Simulation summary

r²SCAN predicts that C14 HfFe2 has a total magnetic moment per atom of 1.20 Bohr magnetons per atom. In the lab, HfFe2 (MgCu2 type, Fd-3m) shows a saturation moment per atom of 0.973 μB. r²SCAN predicts that Na2MnCl4 (Pbam, orthorhombic) (FM ordering) has a total magnetic moment per atom of 0.71 Bohr magnetons per atom. rev-vdW-DF2 gives AgFeH4 (Cmmm, orthorhombic) a total magnetic moment per atom of 0.30 Bohr magnetons per atom. PBE+D3(BJ) gives Mo3ReS4Se4 (P-6m2, hexagonal) (-1% equibiaxial strain in (0001)) a total magnetic moment per atom of 0.04 Bohr magnetons per atom. PBEsol predicts that La2FeCoO6 (P-1, triclinic) (uniaxial [100] strain of +3%) has a total magnetic moment per atom of 0.50 Bohr magnetons per atom. r²SCAN+rVV10 gives H4MnO2Br2 (C2/m, monoclinic) (uniaxial [010] strain of +2%) (remark: not the ground state) a total magnetic moment per atom of 0.56 Bohr magnetons per atom. PBE predicts that Y2CrMnO6 (P-6m2, hexagonal) (+1.2% equibiaxial strain in (10-10)) has a total magnetic moment per atom of 0.70 Bohr magnetons per atom. HSE06 predicts that Pb2MnHgO4 (P4/mmm, tetragonal) has a total magnetic moment per atom of 0.00 Bohr magnetons per atom. optB88-vdW predicts that MnPd3 (Pm-3m, cubic) has a total magnetic moment per atom of 1.13 Bohr magnetons per atom. LAK predicts that FeCo4 (I4/mmm) (+2% uniaxial strain along [100]) has a total magnetic moment per atom of 2.00 Bohr magnetons per atom. In the lab, unstrained Fe0.2Co0.8 (alloy) shows a saturation moment per atom of 1.95 μB. HSE06 gives Mn3AgN (P-4m2, tetragonal) a total magnetic moment per atom of 0.00 Bohr magnetons per atom. PBEsol gives Cu4Mn4PAs3 (Amm2, orthorhombic) (+2% (001) biaxial strain, out-of-plane dimension fixed) (remark: not the ground state) a total magnetic moment per atom of 1.02 Bohr magnetons per atom.